Calculated properties

PBEsol+SOC run on 2H-molybdenum disulphide, substitutional Co impurity at the Mo site, substituted fraction x = 1/8 (remark: doubtful: the moment doesn't fit the electron count, so bands are partly filled on this k-mesh) finished: net magnetic moment of the simulation cell (spin only) = 2.052 μ_B, largest on-site spin moment = 1.309 μ_B, magnitude of the largest atomic orbital magnetic moment = 0.070 μ_B
vdW-DF run on palmierite-type Ba3Nb2O8, substitutional Hf impurity at the Ba site (4-fold site), substituted fraction x = 1/6 (remark: doubtful: the moment doesn't fit the electron count, so bands are partly filled on this k-mesh) finished: net magnetic moment of the simulation cell (spin only) = 1.75 μ_B, largest on-site spin moment = 1.082 μ_B